r²SCAN run on Y₂CS [R3̄m, rhombohedral] finished: mean electron mass = 0.19 electron masses
r²SCAN run on Tl₂TiW₃O₁₂ [C2, monoclinic] finished: mean electron mass = 3.70 electron masses
r2SCAN+rVV10 run on CuZnCl₄ [P1̄, triclinic] finished: mean electron mass = 8.40 electron masses
r²SCAN run on Eu₂GeS₄ [P2₁/m, monoclinic] finished: mean electron mass = 0.62 electron masses
r2SCAN+rVV10 run on Tl₃SmSc₂Te₆ [C2/m, monoclinic] finished: mean electron mass = 0.89 electron masses
r2SCAN+rVV10 run on C₁₂H₁₆S₂ [Pc, monoclinic] finished: mean electron mass = 3.70 electron masses
r2SCAN+rVV10 run on SnGe₂Se₃ [P2₁/m, monoclinic] finished: mean electron mass = 0.15 electron masses
r2SCAN+U+rVV10 run on RbK₂TiBr₆ [P1, triclinic] finished: mean electron mass = 22.00 electron masses
r2SCAN+rVV10 run on RbSbSe₂ [P1̄, triclinic] finished: mean electron mass = 0.70 electron masses
r2SCAN+rVV10 run on MoTeSe [R3m, rhombohedral] finished: mean electron mass = 0.62 electron masses
r²SCAN run on La₆Ga₁₁NbO₂₈ [C2, monoclinic] finished: mean electron mass = 5.40 electron masses
r2SCAN+U run on Ca₂CrVO₇ [Cm, monoclinic] finished: mean electron mass = 3.90 electron masses
r²SCAN run on LiTlGeF₆ [P312, trigonal] finished: mean electron mass = 0.93 electron masses
r2SCAN+rVV10 run on AgAuF₄ [Immm, orthorhombic] finished: mean electron mass = 3.80 electron masses
r2SCAN+rVV10 run on Cs₂RaI₄ [C2/m, monoclinic] finished: mean electron mass = 0.60 electron masses
r2SCAN+rVV10 run on NaPuSn₂Cl₈ [P1̄, triclinic] finished: mean electron mass = 16.00 electron masses
r²SCAN run on TlTiO(PO₄) [Pnna, orthorhombic] finished: mean electron mass = 2.80 electron masses
r2SCAN+U run on CoSc₂SnO₆ [R3, rhombohedral] finished: mean electron mass = 0.60 electron masses
r2SCAN+rVV10 run on Ba₄PbCl₁₀ [R3̄m, rhombohedral] finished: mean electron mass = 2.30 electron masses
r²SCAN run on Zn4ZrTiO8 [C2/m] finished: mean electron mass = 1.20 electron masses
r²SCAN run on BaSr₂ZrO₅ [Immm, orthorhombic] finished: mean electron mass = 1.10 electron masses
r2SCAN+rVV10 run on CdS [P6₃mc, hexagonal] finished: mean electron mass = 0.16 electron masses [expt.: CdS (phase not stated): electron mass 0.2 m_e (isotropic)]
r2SCAN+rVV10 run on P-Cu₂MoS₄ finished: mean electron mass = 1.20 electron masses
r2SCAN+rVV10 run on Ce₂SiBr₂ [R3̄m, rhombohedral] finished: mean electron mass = 0.54 electron masses
r2SCAN+rVV10 run on C26H24N2O6 [P-1] finished: mean electron mass = 6.20 electron masses
r2SCAN+rVV10 run on YVS₄ [P1̄, triclinic] finished: mean electron mass = 2.40 electron masses
r2SCAN+U run on Li₂RaMnV₂O₈ [P3̄, trigonal] finished: mean electron mass = 11.00 electron masses
r2SCAN+rVV10 run on Na₂SnGeP₂ [P3m1, trigonal] finished: mean electron mass = 0.31 electron masses
r²SCAN run on RbLi₃Cd₄F₁₂ [Im3̄, cubic] finished: mean electron mass = 0.54 electron masses
r²SCAN run on TiAuAl [F-43m] finished: mean electron mass = 0.85 electron masses
r2SCAN+U run on Rb₃Pb₂NiF₉ [P3̄m1, trigonal] finished: mean electron mass = 1.70 electron masses
r²SCAN run on LaF₃ [Pmmn, orthorhombic] finished: mean electron mass = 6.80 electron masses